DFT results

| formula | space group | case | method | remark | result | measured |
|---|---|---|---|---|---|---|
| La3TiAl2O9 | Cmmm | neutral O vacancy (site 2 of 4), 30-atom cell, from the pure elements | MACE-MPA-0 (machine-learned potential) | - | energy of formation 6.66 eV | - |
| Cu2TeBr6 | R-3 | ultrathin sheet, 1 layer | HSE06+D3 | - | calculated bandgap energy 2.58 eV | - |
| Co3PtPd2 | - | (100) film, about 11 Å thick (on the ordered crystal's own axes) | hybrid DFT (HSE06) | - | calculated bandgap energy 0.00 eV | - |
| V3Cr2Ru | P4/mmm | (110) facet, 6.2 Å film | DFT (r2SCAN) | - | work function 4.85 eV | - |
| La3Pt2NiIn3 | P-62m | - | v2-sregTM | - | calculated bandgap energy 0.00 eV | - |
| Hf2CoN2 | I4/mmm | (001) surface, 11.6 Å film | DFT (LDA) | doubtful: it includes the strain energy of another functional's geometry | surface energy per unit area 1.97 J/m2 | - |
| MgPt5Zn4 | P4/mmm | (101) surface, 8.5 Å film | DFT (r2SCAN) | - | electronic density of states near the Fermi level (within about 0.2 eV) 0.287 states/eV per atom | - |
| K3NiO2 | P42/mnm | neutral interstitial O, 24-atom cell, from the pure elements | hybrid DFT (HSE06) | doubtful: it includes the strain energy of another functional's geometry | energy of formation -1.39 eV | - |
| Ti6AlAs2 | P31m | neutral Ti vacancy (11-fold site), 27-atom cell, from the pure elements | r²SCAN-L | doubtful: it includes the strain energy of another functional's geometry | energy of formation 1.02 eV | - |
| Ca4Pt3Ag | R-3m | - | hybrid DFT (HSE06) | - | calculated bandgap energy 0.00 eV | - |
| Sc6TeO12 | R-3 | (10-11) facet, 11.8 Å film | N12-SX | - | electron affinity χ 2.35 eV | - |
| Hf2TaSe6 | R-3 | - | vdW-DF-C09 | - | electronic density of states near the Fermi level (within about 0.2 eV) 0.424 states/eV per atom | - |
| Ga2SbAs | Cmmm | - | DFT (PBEsol) | doubtful: two programs disagree under PBEsol | volume 27.2 Å^3/atom | - |
| La3CuO6 | P2/m | - | hybrid DFT (HSE06) | - | E_f -2.79 eV per atom | - |
| TiMo2Mn | F-43m | - | DFT (LDA) | - | electronic density of states near the Fermi level (within about 0.4 eV) 0.722 states/eV per atom | - |
| Ti2CrCN2 | Immm | neutral N interstitial, 30-atom cell, from the pure elements | DFT (PBEsol) | - | energy of formation 3.17 eV | - |
| Nb2Te3 | P21/m | neutral Nb vacancy (8-fold site), 30-atom cell | HSE12s | - | electronic density of states near the Fermi level (within about 0.4 eV) 0.387 states/eV per atom | - |
| Ti3Mo2Pt | P4/mmm | (110) facet, 6.7 Å film | BEEF-vdW | - | work function 4.61 eV | - |
| gamma-MoC | P-6m2 | Zr substituting for Mo, 1 in 18 | DFT (r2SCAN) | - | energy of substitution 0.73 eV | - |
| FeCu2Al4 | R-3m | (10-11) facet, 10.5 Å film | DFT (r2SCAN) | - | mean nearest-neighbor separation 2.416 Å; extent of the slab's atomic coordinates along the surface normal 9.322 Å; smallest interatomic separation 2.375 Å | - |
| NiAs-type AlAs | P63/mmc | Si substituting for As, 1 in 36 | DFT (PBEsol) | - | electronic density of states near the Fermi level (within about 0.4 eV) 0.256 states/eV per atom | - |
| La3CePt16In4 | P-43m | - | DFT (PBEsol) | - | E_f -0.81 eV per atom | - |
| IrCo5 | Cm | neutral Ir-on-Co antisite (site 4 of 5), 36-atom cell | DFT (PBEsol) | - | mean radial shift ⟨Δr⟩ of the defect's first neighbours (negative if inward) 0.031 Å; largest displacement of a host atom 0.044 Å | - |
| SrAl | R-3m | (11-20) facet, 8.9 Å film | r²SCAN+rVV10 | - | surface energy per unit area 0.81 J/m2 | - |
| Ge2PtS2Te2 | - | neutral Pt vacancy in a sheet, 35-atom cell, from the pure elements | r²SCAN+D3(BJ)-ATM | doubtful: it includes the strain energy of another functional's geometry | energy of formation 2.67 eV | - |
| HfPt2O6 | P-31m | neutral Pt vacancy, 27-atom cell | r²SCANh | - | calculated maximum bandgap in the neighbourhood of the Fermi energy 1.928 eV; calculated occupied-unoccupied gap 0.000 eV | - |
| TaWC2 | P-6m2 | (11-20) facet, 7.4 Å film | HSEsol | doubtful: it includes the strain energy of another functional's geometry | surface energy per unit area 3.56 J/m2 | - |
| Ir3Si | I4/mcm | Mo substituting for Ir (12-fold site), 1 in 24 | hybrid DFT (HSE06) | - | electronic density of states near the Fermi level (within about 0.4 eV) 0.398 states/eV per atom | - |
| Y5Ir4In | P4/mmm | neutral Ir vacancy (8-fold site), 40-atom cell | r²SCAN+SOC | - | electronic density of states near the Fermi level (within about 0.4 eV) 0.469 states/eV per atom | - |
| Y3Ir | Pnma | (100) surface, 3.6 Å film | DFT (PBEsol) | - | work function 3.00 eV | - |
| NbMo3S4Se4 | Pmm2 | neutral Mo vacancy (site 1 of 3), 24-atom cell | rev-vdW-DF2 | - | electronic density of states near the Fermi level (within about 0.4 eV) 0.640 states/eV per atom | - |
| corundum-type In2O3 | R-3c | (0001) surface, 9.7 Å film | PBEsol+D3(BJ) | - | ionization potential (IP) 6.22 eV | In2O3 (Ia-3): ionisation energy 8.15 eV |